Computed values

At the SevenNet-l3i5 (machine-learned potential) level, MgCaSe$_{2}$ in R$\bar{3}$m, no. 166 shows a formation enthalpy of -1.60 eV/atom.
At the hybrid DFT (HSE06) level, Ti$_{2}$NSb in P6$_{3}$/mmc, no. 194 shows a formation enthalpy of -1.12 eV/atom.
At the DFT (r2SCAN) level, ZnBeSe$_{2}$ in P$\bar{4}$m2, no. 115 shows a formation enthalpy of -0.87 eV/atom.
At the PET-MAD-S 1.6 (machine-learned potential) level, ZnAuMg in Pm, no. 6 shows a formation enthalpy of -0.35 eV/atom.
According to MACE-MPA-0+D3(BJ) (machine-learned potential), AgYTe$_{2}$ in P2$_{1}$2$_{1}$2$_{1}$, no. 19 has a formation enthalpy of -0.91 eV/atom.
At the BLYP level, ScMoN3 in Ama2 (remark: doubtful: it includes the strain energy of another functional's geometry) shows a formation enthalpy of -1.07 eV/atom.
At the hybrid DFT (HSE06) level, SnPb$_{2}$MgSe$_{2}$S$_{2}$ in P2/m, no. 10 shows a formation enthalpy of -0.69 eV/atom.
According to DFT-PBEsol, AlGa$_{2}$AgGd in I$\bar{4}$m2, no. 119 has a formation enthalpy of -0.51 eV/atom.